formula, symmetry, case, functional, result
Ca₁₀V₃O₁₂(PO₄)₃F₂, P6̄, "(101̄1) surface, O-terminated, with half a plane of Ca, O, O and CaVO beneath and, on the other side, O-terminated, with half a plane of Ca, O, O and CaOP beneath", r2SCAN, average surface formation energy 0.84 J/m^2; energy of occupied surface states above the valence band maximum 0.42 eV; surface LUMO depth below the bulk conduction band minimum 0.24 eV; mean tensile surface stress averaged over in-plane directions 0.1 N/m
LaScC, Pmmn, "(001) surface, La-terminated, with C beneath", r2SCAN+rVV10, outward relaxation of surface La atoms relative to the slab center -0.04 Å